Calculated properties

Formula  System  Theory  Remark  Result
reaction MeCpH* → (MeCp)* + H* on Hf/N-terminated HfN(100)  MeCpH: 1-methylcyclopentadiene  rev-vdW-DF2  not checked against measurements  reaction energy relative to isolated adsorbed species, without coadsorbate interactions -0.62 eV
Cl abstraction from ZrCl<sub>4</sub>* by adsorbed Al(N(CH<sub>3</sub>)<sub>2</sub>)3, giving Al(N(CH<sub>3</sub>)<sub>2</sub>)3Cl* and ZrCl<sub>3</sub>*, on D023-structured ZrAl<sub>3</sub>(110) with Al termination  -  r2SCAN+rVV10//rev-vdW-DF2  this method puts whole depositions too far uphill  reaction energy relative to isolated adsorbed species, without coadsorbate interactions 0.94 eV
amorphous ZnSnO<sub>3</sub> network  reaction Sn-O + H2O → Sn-OH + H-O of one molecule with one Sn-O bond, lowest found in a search over such bonds  rev-vdW-DF2 on r2SCAN+rVV10 geometries  the same calculation in r2SCAN+rVV10 missed its lab check on reaction energies; a learned potential made the glass; the search is unsure in glasses with a metal; the attacked bond doesn't fully break  reaction energy relative to the gas-phase molecule and the pristine glass (negative = exothermic) -0.21 eV
surface reaction cyclo[C(CH<sub>2</sub>CH<sub>3</sub>)(SiCl<sub>3</sub>)CHCHCHCH]* -> cyclo[C(CH<sub>2</sub>CH<sub>3</sub>)(SiCl<sub>2</sub>)CHCHCHCH]* + Cl* on mixed Ni–Si-terminated NiSi(010) (cell setting with b < a < c)  -  r2SCAN+rVV10//rev-vdW-DF2  not checked against measurements  reaction energy relative to isolated adsorbed species, without coadsorbate interactions -1.31 eV
reaction Ti(N(CH3)2)2Cl2* → Ti(N(CH3)2)2Cl* + Cl* on Al-terminated Al3Ti(110) precovered with 8.6 C per nm²  1.4 nm² cell  rev-vdW-DF2  this method puts whole depositions too far uphill; the surface itself rearranges; the layer rearranges into a lower form than its reference; it may split as it lands; the layer rearranges into a higher form than its reference, and a lower one may exist; an adsorbed state may be short-lived; the layer has a lower arrangement that the search missed; may include a further rebuilding of the surface  reaction energy relative to isolated adsorbed species, without coadsorbate interactions -0.88 eV
the reaction HCHO* → CH2* + O* on Mo(110) precovered with 3.6 PF3 per nm²  1.12 nm² cell  optB88-vdW//rev-vdW-DF2  not checked against measurements  reaction energy relative to isolated adsorbed species, without coadsorbate interactions -1.56 eV
reaction RhCp(CO)2* → Rh(CO)2* + (Cp)* on Rh(100)  -  r2SCAN+rVV10//rev-vdW-DF2  this method puts whole depositions too far uphill; an adsorbate's ring lies on the surface, and has nearly left its metal  reaction energy relative to isolated adsorbed species, without coadsorbate interactions -0.84 eV
SiH<sub>2</sub>Cl<sub>2</sub>* → SiH<sub>2</sub>Cl* + Cl* reaction on PF<sub>3</sub>-precovered (3.1 PF<sub>3</sub>/nm²) RuSi(110) of CsCl type with Ru/Si termination  0.97 nm² cell  RPBE//rev-vdW-DF2  not checked against measurements; it may split as it lands  reaction energy relative to isolated adsorbed species, without coadsorbate interactions 0.20 eV